Relaxed structures from a DFT study of Hg on Zn's site at the threading edge (a-type) dislocation in ZnO (P63mc)

They can include metastable forms and reference structures, such as a clean host or a free molecule. Learned potentials proposed many of the starting structures, and made any amorphous part.

The defect in the dipole's cell (HgO340Zn339), relaxed in r2SCAN:
680
Lattice="27.3351 0 0 1.646 28.0585 -0.0001 0 0 10.4225" pbc="T T T"
Zn 6.291 9.137 0.005
Zn 10.825 17.726 0
Zn 7.688 17.755 0.001
Zn 18.656 20.232 0.004
Zn 27.133 20.283 0.005
Zn 6.062 20.539 0
Zn 12.458 20.506 0
Zn 9.266 20.558 0
Zn 22.918 25.498 0.011
Zn 19.515 25.594 0
Zn 26.336 25.604 0
O 12.018 8.913 1.948
O 6.259 9.185 1.948
O 9.188 9.281 1.931
O 4.627 11.924 1.949
O 10.796 12.021 1.943
O 21.362 14.152 1.937
O 24.419 14.175 1.936
O 18.343 14.353 1.948
O 27.424 14.421 1.946
O 22.888 16.959 1.914
O 19.91 17.162 1.934
O 25.861 17.213 1.935
O 21.494 19.985 1.881
O 24.267 20.004 1.867
O 20.94 22.867 1.927
O 24.895 22.885 1.924
O 19.593 0.186 1.99
O 22.963 0.178 1.989
O 16.187 0.318 1.985
O 26.388 0.293 1.984
O 2.505 0.468 1.984
O 12.76 0.508 1.985
O 5.946 0.642 1.989
O 9.343 0.658 1.99
O 17.919 2.95 1.981
O 21.285 2.894 1.981
O 24.657 2.918 1.981
O 0.74 3.035 1.98
O 14.518 3.093 1.98
O 4.193 3.231 1.985
O 11.082 3.306 1.987
O 7.648 3.453 2
O 22.961 5.634 1.973
O 19.636 5.658 1.973
O 26.305 5.687 1.974
O 2.358 5.829 1.975
O 16.301 5.752 1.972
O 12.92 5.924 1.972
O 5.81 6.109 1.987
O 9.457 6.232 1.991
O 18.157 8.534 1.962
O 21.328 8.451 1.962
O 24.513 8.465 1.962
O 27.669 8.584 1.961
O 15.039 8.697 1.96
O 3.4 8.802 1.957
O 19.803 11.346 1.954
O 22.899 11.29 1.952
O 25.986 11.384 1.953
O 16.752 11.526 1.956
O 1.676 11.612 1.954
O 13.746 11.743 1.953
O 7.69 12.109 1.951
O 15.344 14.581 1.955
O 3.071 14.702 1.954
O 12.348 14.804 1.954
O 6.129 14.893 1.958
O 9.259 14.925 1.958
O 16.932 17.418 1.955
O 1.505 17.498 1.954
O 13.914 17.607 1.961
O 4.562 17.681 1.962
O 10.826 17.729 1.964
O 7.689 17.756 1.964
O 18.62 20.248 1.963
O 27.167 20.292 1.963
O 2.906 20.446 1.962
O 15.579 20.397 1.963
O 6.069 20.535 1.966
O 12.451 20.504 1.967
O 9.267 20.554 1.968
O 17.626 23.018 1.98
O 28.228 23.047 1.977
O 4.268 23.204 1.975
O 14.274 23.182 1.976
O 7.614 23.279 1.976
O 10.944 23.271 1.976
O 22.917 25.472 2.011
O 19.491 25.613 1.992
O 26.359 25.616 1.991
O 2.47 25.786 1.981
O 16.07 25.79 1.984
O 5.898 25.943 1.982
O 12.668 25.946 1.983
O 9.287 25.998 1.983
Zn 22.894 18.785 2.525
Hg 22.911 21.846 2.509
Zn 19.59 2.071 2.601
Zn 22.974 2.062 2.601
Zn 16.184 2.201 2.6
Zn 26.392 2.173 2.6
Zn 2.508 2.351 2.6
Zn 12.754 2.395 2.599
Zn 5.966 2.535 2.602
Zn 9.336 2.551 2.602
Zn 17.947 4.825 2.598
Zn 21.292 4.768 2.6
Zn 24.643 4.794 2.599
Zn 0.692 4.908 2.599
Zn 14.574 4.968 2.596
Zn 4.133 5.103 2.601
Zn 11.137 5.182 2.602
Zn 7.647 5.355 2.605
Zn 19.718 7.523 2.6
Zn 22.924 7.5 2.601
Zn 26.126 7.548 2.601
Zn 16.546 7.607 2.599
Zn 1.942 7.66 2.6
Zn 13.446 7.737 2.596
Zn 4.982 7.84 2.601
Zn 10.454 7.926 2.595
Zn 21.334 10.307 2.598
Zn 24.473 10.321 2.598
Zn 18.218 10.39 2.598
Zn 27.577 10.438 2.597
Zn 15.169 10.551 2.595
Zn 3.268 10.653 2.593
Zn 12.164 10.76 2.587
Zn 6.214 11.02 2.609
Zn 9.223 11.102 2.602
Zn 22.899 13.137 2.588
Zn 19.789 13.193 2.591
Zn 26.002 13.232 2.589
Zn 16.762 13.38 2.592
Zn 1.682 13.466 2.589
Zn 13.762 13.597 2.59
Zn 4.663 13.767 2.6
Zn 7.704 13.943 2.608
Zn 10.766 13.858 2.6
Zn 21.336 15.986 2.573
Zn 24.457 16.011 2.572
Zn 18.333 16.201 2.587
Zn 27.45 16.269 2.585
Zn 15.353 16.436 2.594
Zn 3.097 16.552 2.599
Zn 6.149 16.739 2.606
Zn 12.33 16.651 2.601
Zn 9.25 16.771 2.607
Zn 19.994 19 2.584
Zn 25.786 19.056 2.581
Zn 1.42 19.35 2.597
Zn 17.045 19.271 2.596
Zn 4.511 19.536 2.601
Zn 13.983 19.462 2.599
Zn 7.672 19.613 2.602
Zn 10.846 19.585 2.602
Zn 19.271 22.02 2.579
Zn 26.573 22.076 2.581
Zn 15.914 22.237 2.586
Zn 2.612 22.292 2.587
Zn 5.956 22.396 2.594
Zn 9.277 22.418 2.597
Zn 12.59 22.364 2.594
Zn 21.159 24.701 2.6
Zn 24.682 24.714 2.599
Zn 17.736 24.886 2.594
Zn 28.123 24.914 2.593
Zn 4.22 25.076 2.596
Zn 10.965 25.142 2.6
Zn 14.332 25.054 2.597
Zn 7.605 25.15 2.599
Zn 22.922 27.378 2.601
Zn 19.502 27.493 2.603
Zn 26.35 27.494 2.603
Zn 2.466 27.665 2.599
Zn 16.074 27.672 2.599
Zn 5.91 27.825 2.599
Zn 12.664 27.829 2.6
Zn 9.294 27.878 2.603
Zn 7.756 8.35 2.773
O 10.48 7.92 4.548
O 9.209 11.059 4.549
O 22.901 13.131 4.549
O 21.336 15.977 4.528
O 24.463 16.001 4.528
O 22.897 18.775 4.476
O 20.031 19.011 4.544
O 25.754 19.07 4.544
O 19.59 2.083 4.59
O 22.976 2.076 4.59
O 16.189 2.208 4.589
O 26.388 2.187 4.588
O 2.505 2.37 4.59
O 12.755 2.408 4.591
O 5.959 2.538 4.596
O 9.338 2.551 4.596
O 17.95 4.836 4.58
O 21.293 4.779 4.58
O 24.642 4.809 4.58
O 0.688 4.925 4.581
O 14.578 4.978 4.58
O 4.131 5.119 4.588
O 11.131 5.197 4.59
O 7.634 5.316 4.605
O 19.721 7.526 4.568
O 22.924 7.506 4.568
O 16.554 7.607 4.564
O 26.125 7.553 4.567
O 1.942 7.664 4.563
O 13.458 7.733 4.558
O 4.985 7.842 4.559
O 7.782 8.042 4.614
O 21.334 10.305 4.561
O 24.476 10.319 4.561
O 18.216 10.385 4.562
O 27.584 10.432 4.561
O 15.166 10.543 4.562
O 3.279 10.649 4.559
O 12.162 10.76 4.553
O 6.24 10.963 4.559
O 19.784 13.186 4.553
O 26.013 13.224 4.551
O 16.755 13.372 4.559
O 1.694 13.459 4.558
O 13.753 13.589 4.56
O 4.681 13.743 4.561
O 10.754 13.839 4.559
O 7.707 13.919 4.562
O 18.339 16.198 4.552
O 27.449 16.268 4.552
O 15.354 16.428 4.565
O 3.101 16.54 4.565
O 12.326 16.641 4.567
O 6.152 16.727 4.569
O 9.248 16.76 4.569
O 1.398 19.345 4.568
O 17.074 19.267 4.569
O 4.501 19.53 4.573
O 13.994 19.455 4.574
O 7.669 19.609 4.575
O 10.848 19.58 4.575
O 19.34 22.03 4.605
O 26.507 22.088 4.602
O 15.933 22.239 4.587
O 2.594 22.296 4.585
O 5.95 22.401 4.582
O 9.276 22.422 4.582
O 12.595 22.366 4.583
O 21.197 24.648 4.609
O 24.646 24.671 4.607
O 17.749 24.89 4.593
O 28.111 24.922 4.59
O 4.213 25.089 4.587
O 14.338 25.063 4.588
O 7.603 25.162 4.587
O 10.967 25.152 4.587
O 22.922 27.387 4.597
O 19.513 27.482 4.599
O 26.34 27.489 4.597
O 2.46 27.683 4.59
O 16.079 27.684 4.592
O 5.905 27.84 4.59
O 12.667 27.839 4.591
O 9.293 27.89 4.592
O 22.924 21.714 4.907
Zn 9.394 6.291 5.145
Zn 22.891 16.963 5.15
Zn 19.593 0.202 5.211
Zn 22.963 0.196 5.211
Zn 16.192 0.326 5.207
Zn 26.381 0.304 5.206
Zn 2.502 0.488 5.204
Zn 12.761 0.525 5.204
Zn 5.945 0.651 5.205
Zn 9.345 0.666 5.205
Zn 21.284 2.909 5.206
Zn 24.657 2.936 5.203
Zn 17.918 2.965 5.202
Zn 0.738 3.053 5.2
Zn 14.517 3.108 5.198
Zn 4.195 3.249 5.198
Zn 11.078 3.328 5.195
Zn 7.65 3.435 5.2
Zn 22.961 5.642 5.198
Zn 19.633 5.664 5.197
Zn 26.308 5.695 5.193
Zn 2.37 5.835 5.181
Zn 16.293 5.756 5.188
Zn 12.898 5.928 5.169
Zn 5.841 6.127 5.161
Zn 21.327 8.448 5.2
Zn 18.159 8.528 5.198
Zn 24.513 8.462 5.2
Zn 27.669 8.576 5.199
Zn 15.047 8.684 5.196
Zn 3.397 8.795 5.198
Zn 12.04 8.909 5.192
Zn 6.291 9.137 5.216
Zn 9.197 9.247 5.201
Zn 19.8 11.339 5.2
Zn 22.901 11.284 5.2
Zn 25.992 11.377 5.2
Zn 16.749 11.517 5.198
Zn 1.681 11.605 5.197
Zn 13.747 11.733 5.196
Zn 4.644 11.901 5.2
Zn 10.791 12.003 5.198
Zn 7.693 12.092 5.209
Zn 21.36 14.146 5.193
Zn 24.425 14.169 5.192
Zn 18.338 14.347 5.193
Zn 27.432 14.417 5.192
Zn 15.337 14.57 5.197
Zn 3.084 14.689 5.2
Zn 12.339 14.792 5.203
Zn 6.135 14.884 5.209
Zn 9.257 14.917 5.209
Zn 19.922 17.163 5.182
Zn 25.852 17.219 5.181
Zn 16.936 17.41 5.202
Zn 1.505 17.492 5.204
Zn 13.914 17.599 5.209
Zn 4.563 17.676 5.211
Zn 10.825 17.726 5.212
Zn 7.689 17.754 5.213
Zn 18.657 20.24 5.203
Zn 27.137 20.29 5.202
Zn 2.889 20.447 5.213
Zn 15.598 20.393 5.212
Zn 6.062 20.539 5.212
Zn 12.459 20.505 5.213
Zn 9.267 20.558 5.213
Zn 17.669 23.018 5.212
Zn 28.186 23.051 5.211
Zn 4.252 23.215 5.208
Zn 14.29 23.19 5.208
Zn 7.609 23.29 5.208
Zn 10.948 23.281 5.208
Zn 22.918 25.494 5.209
Zn 19.515 25.592 5.21
Zn 26.335 25.599 5.208
Zn 2.46 25.8 5.207
Zn 16.08 25.8 5.207
Zn 5.894 25.958 5.206
Zn 9.288 26.011 5.207
Zn 12.672 25.958 5.206
Zn 21.565 19.954 5.263
Zn 24.208 20.004 5.25
Zn 21.123 22.785 5.287
Zn 24.718 22.812 5.287
O 9.188 9.281 7.142
O 21.362 14.152 7.149
O 24.418 14.176 7.148
O 22.888 16.952 7.099
O 19.924 17.172 7.142
O 25.847 17.224 7.141
O 19.592 0.188 7.201
O 22.964 0.18 7.201
O 16.194 0.307 7.198
O 26.381 0.281 7.196
O 2.502 0.463 7.195
O 12.763 0.503 7.197
O 5.945 0.64 7.2
O 9.344 0.656 7.201
O 17.919 2.95 7.192
O 21.285 2.893 7.193
O 24.658 2.918 7.192
O 0.737 3.031 7.192
O 14.521 3.089 7.192
O 4.192 3.229 7.197
O 11.084 3.304 7.198
O 7.648 3.451 7.212
O 22.961 5.634 7.184
O 19.635 5.658 7.184
O 26.305 5.687 7.185
O 2.357 5.828 7.186
O 16.301 5.752 7.183
O 12.921 5.923 7.184
O 5.81 6.108 7.199
O 9.457 6.231 7.202
O 18.157 8.535 7.173
O 21.328 8.45 7.174
O 24.514 8.465 7.173
O 27.669 8.584 7.173
O 15.039 8.697 7.171
O 3.399 8.802 7.169
O 12.019 8.913 7.16
O 6.259 9.186 7.159
O 19.803 11.346 7.165
O 22.899 11.289 7.163
O 25.986 11.385 7.164
O 16.753 11.529 7.168
O 1.675 11.615 7.165
O 13.746 11.744 7.164
O 4.626 11.925 7.16
O 10.797 12.021 7.155
O 7.689 12.11 7.163
O 18.347 14.359 7.16
O 27.42 14.427 7.159
O 15.346 14.584 7.166
O 3.069 14.706 7.165
O 12.349 14.805 7.166
O 6.128 14.894 7.17
O 9.259 14.925 7.17
O 16.94 17.424 7.169
O 1.497 17.504 7.168
O 13.918 17.609 7.173
O 4.558 17.683 7.174
O 10.828 17.73 7.175
O 7.688 17.757 7.176
O 21.543 20.054 7.177
O 24.219 20.072 7.177
O 18.645 20.251 7.16
O 27.142 20.294 7.158
O 2.892 20.446 7.175
O 15.594 20.396 7.175
O 6.064 20.534 7.178
O 12.457 20.504 7.178
O 9.267 20.553 7.18
O 17.669 23.007 7.195
O 28.187 23.035 7.192
O 4.254 23.199 7.188
O 14.289 23.178 7.189
O 7.611 23.276 7.188
O 10.948 23.269 7.188
O 22.918 25.497 7.202
O 19.518 25.582 7.202
O 26.333 25.586 7.199
O 2.459 25.776 7.194
O 16.082 25.781 7.196
O 5.894 25.939 7.194
O 12.672 25.942 7.195
O 9.288 25.996 7.195
O 21.134 22.786 7.266
O 24.708 22.805 7.261
Zn 22.891 18.752 7.746
Zn 22.913 21.66 7.708
Zn 19.588 2.071 7.813
Zn 22.976 2.062 7.813
Zn 16.187 2.192 7.81
Zn 26.389 2.165 7.811
Zn 2.507 2.347 7.811
Zn 12.755 2.392 7.81
Zn 5.966 2.534 7.812
Zn 9.336 2.55 7.813
Zn 17.946 4.825 7.809
Zn 21.292 4.768 7.811
Zn 24.643 4.793 7.811
Zn 0.691 4.905 7.81
Zn 14.575 4.965 7.807
Zn 4.132 5.101 7.812
Zn 11.138 5.18 7.813
Zn 7.648 5.354 7.816
Zn 19.718 7.523 7.811
Zn 22.924 7.5 7.812
Zn 26.127 7.547 7.812
Zn 16.546 7.607 7.81
Zn 1.941 7.659 7.811
Zn 13.446 7.737 7.806
Zn 4.982 7.84 7.812
Zn 10.454 7.925 7.806
Zn 21.334 10.307 7.809
Zn 24.473 10.321 7.809
Zn 18.218 10.39 7.809
Zn 27.577 10.438 7.809
Zn 15.17 10.553 7.806
Zn 3.267 10.654 7.803
Zn 12.165 10.761 7.798
Zn 6.213 11.021 7.82
Zn 9.223 11.103 7.813
Zn 22.899 13.136 7.799
Zn 19.789 13.194 7.801
Zn 26.002 13.232 7.799
Zn 16.765 13.384 7.802
Zn 1.679 13.47 7.8
Zn 13.764 13.599 7.801
Zn 4.661 13.769 7.812
Zn 7.704 13.945 7.82
Zn 10.767 13.859 7.812
Zn 21.341 15.986 7.785
Zn 24.452 16.011 7.784
Zn 18.345 16.209 7.797
Zn 27.438 16.278 7.797
Zn 15.359 16.44 7.805
Zn 3.09 16.556 7.81
Zn 6.146 16.741 7.817
Zn 12.334 16.653 7.812
Zn 9.25 16.773 7.818
Zn 20.017 19.011 7.785
Zn 25.766 19.065 7.788
Zn 17.069 19.28 7.808
Zn 1.397 19.359 7.81
Zn 4.501 19.539 7.811
Zn 13.994 19.465 7.809
Zn 7.67 19.615 7.813
Zn 10.849 19.587 7.813
Zn 19.343 22.012 7.774
Zn 26.503 22.068 7.775
Zn 15.94 22.238 7.794
Zn 2.588 22.292 7.795
Zn 5.949 22.396 7.804
Zn 9.277 22.418 7.807
Zn 12.598 22.364 7.804
Zn 21.202 24.674 7.812
Zn 24.642 24.689 7.81
Zn 17.751 24.878 7.807
Zn 28.108 24.904 7.807
Zn 4.214 25.072 7.807
Zn 7.604 25.149 7.81
Zn 10.967 25.141 7.811
Zn 14.338 25.051 7.808
Zn 22.922 27.384 7.817
Zn 19.511 27.47 7.811
Zn 26.342 27.472 7.81
Zn 2.462 27.658 7.809
Zn 16.078 27.666 7.81
Zn 5.908 27.822 7.81
Zn 12.666 27.826 7.811
Zn 9.294 27.876 7.814
Zn 7.755 8.351 7.985
O 21.336 15.971 9.74
O 24.462 15.997 9.739
O 22.895 18.732 9.683
O 20.005 18.992 9.738
O 25.77 19.059 9.744
O 19.589 2.084 9.802
O 22.976 2.078 9.801
O 16.188 2.209 9.799
O 26.389 2.188 9.798
O 2.505 2.371 9.8
O 12.754 2.408 9.801
O 5.96 2.538 9.807
O 9.338 2.551 9.807
O 17.949 4.837 9.791
O 21.293 4.779 9.791
O 24.642 4.809 9.792
O 0.689 4.925 9.792
O 14.578 4.978 9.791
O 4.131 5.119 9.799
O 11.131 5.197 9.801
O 7.634 5.316 9.816
O 19.72 7.525 9.779
O 22.924 7.505 9.779
O 16.553 7.607 9.776
O 26.126 7.553 9.778
O 1.942 7.664 9.774
O 13.458 7.733 9.769
O 4.985 7.842 9.77
O 10.48 7.92 9.759
O 7.782 8.042 9.825
O 21.334 10.304 9.773
O 24.477 10.318 9.772
O 18.215 10.383 9.773
O 27.585 10.432 9.772
O 15.166 10.542 9.772
O 3.279 10.649 9.77
O 12.161 10.76 9.764
O 6.24 10.963 9.77
O 9.208 11.059 9.76
O 22.901 13.128 9.76
O 19.781 13.183 9.763
O 26.014 13.221 9.762
O 16.754 13.37 9.77
O 1.694 13.458 9.768
O 13.752 13.589 9.771
O 4.681 13.743 9.772
O 10.753 13.839 9.77
O 7.707 13.919 9.773
O 18.337 16.193 9.762
O 27.446 16.267 9.762
O 15.352 16.427 9.775
O 3.101 16.54 9.776
O 12.325 16.641 9.778
O 6.151 16.727 9.78
O 9.247 16.76 9.78
O 1.398 19.346 9.781
O 17.069 19.267 9.781
O 4.502 19.53 9.784
O 13.992 19.455 9.784
O 7.669 19.609 9.785
O 10.847 19.58 9.786
O 22.931 21.704 9.819
O 19.317 22.014 9.791
O 26.533 22.074 9.787
O 15.93 22.24 9.793
O 2.598 22.297 9.792
O 5.951 22.401 9.792
O 9.276 22.422 9.793
O 12.594 22.367 9.793
O 21.2 24.671 9.818
O 24.645 24.698 9.814
O 17.75 24.89 9.804
O 28.11 24.924 9.802
O 4.214 25.09 9.797
O 14.338 25.064 9.799
O 7.604 25.163 9.798
O 10.966 25.153 9.798
O 22.922 27.39 9.816
O 19.511 27.484 9.806
O 26.342 27.492 9.804
O 2.461 27.683 9.8
O 16.078 27.684 9.802
O 5.906 27.84 9.801
O 12.667 27.839 9.802
O 9.294 27.89 9.803
Zn 19.589 0.203 10.42
Zn 22.966 0.197 10.42
Zn 16.192 0.326 10.415
Zn 26.382 0.305 10.415
Zn 2.503 0.488 10.415
Zn 12.761 0.525 10.415
Zn 5.945 0.651 10.416
Zn 9.345 0.666 10.416
Zn 21.284 2.909 10.416
Zn 24.658 2.937 10.415
Zn 17.916 2.965 10.414
Zn 0.738 3.053 10.41
Zn 14.517 3.108 10.408
Zn 4.195 3.249 10.409
Zn 11.077 3.328 10.406
Zn 7.65 3.435 10.411
Zn 22.961 5.641 10.409
Zn 19.633 5.663 10.407
Zn 26.309 5.695 10.404
Zn 2.37 5.835 10.391
Zn 16.293 5.756 10.399
Zn 12.898 5.928 10.38
Zn 5.841 6.127 10.372
Zn 9.394 6.291 10.356
Zn 21.327 8.447 10.411
Zn 18.158 8.527 10.41
Zn 24.513 8.461 10.411
Zn 27.669 8.576 10.41
Zn 15.046 8.684 10.407
Zn 3.397 8.795 10.409
Zn 12.039 8.909 10.403
Zn 9.197 9.247 10.413
Zn 19.799 11.336 10.412
Zn 22.901 11.282 10.412
Zn 25.993 11.375 10.411
Zn 16.748 11.516 10.408
Zn 1.682 11.605 10.408
Zn 13.746 11.733 10.407
Zn 4.644 11.901 10.411
Zn 10.79 12.003 10.409
Zn 7.693 12.092 10.42
Zn 21.358 14.139 10.404
Zn 24.427 14.164 10.403
Zn 18.337 14.344 10.405
Zn 27.432 14.417 10.402
Zn 15.336 14.57 10.408
Zn 3.084 14.689 10.411
Zn 12.339 14.792 10.414
Zn 6.135 14.884 10.419
Zn 9.256 14.917 10.42
Zn 22.891 16.94 10.393
Zn 19.92 17.156 10.397
Zn 25.849 17.219 10.397
Zn 16.936 17.409 10.409
Zn 1.503 17.491 10.411
Zn 13.913 17.6 10.419
Zn 4.562 17.677 10.421
Zn 21.558 19.936 10.402
Zn 24.198 20.015 10.371
Zn 2.889 20.449 10.421
Zn 15.595 20.395 10.42
Zn 21.11 22.773 10.373
Zn 24.735 22.805 10.373
Zn 17.667 23.015 10.417
Zn 28.188 23.049 10.416
Zn 4.253 23.216 10.417
Zn 14.289 23.19 10.417
Zn 7.61 23.291 10.418
Zn 10.948 23.281 10.419
Zn 2.46 25.8 10.416
Zn 16.08 25.8 10.417
Zn 5.894 25.958 10.417
Zn 9.288 26.011 10.418
Zn 12.672 25.958 10.417
